Simulation summary

Formula, Space group, Case, Theory, Remark, Result
rhodium (Rh), Fm-3m, "step along [001] on the (110) surface, non-reconstructed (320) vicinal slab, 1 ML step height, 6.7 Å terrace width", DFT-PBEsol, the same calculation in r2SCAN+rVV10 missed its lab check, step formation energy E_step per unit cell along the step 290 meV; step line energy 76.8 meV/Å
molybdenum disilicide (MoSi2), -, "step along [1-10] on the (110) surface, C11b-type, bulk-terminated one-layer-high step, vicinal (3 3 -2), terrace width 11.7 Å, third most stable edge termination in PBEsol at mid-range chemical potentials, lowest-CN atom Mo (CN = 5), Si-deficient by 1 atom per step period", DFT-PBEsol, the same calculation in r2SCAN+rVV10 missed its lab check, step formation energy per period at chemical potentials midway between the elemental limits 1531 meV; step formation energy β per unit length (chemical potentials halfway between the elemental limits) 339.3 meV/Å; step energy per repeat unit under Mo-rich conditions (Δμ_Mo = 0 relative to elemental Mo) 1079 meV; step energy per repeat unit under Si-rich conditions (Δμ_Si = 0 relative to elemental Si) 1984 meV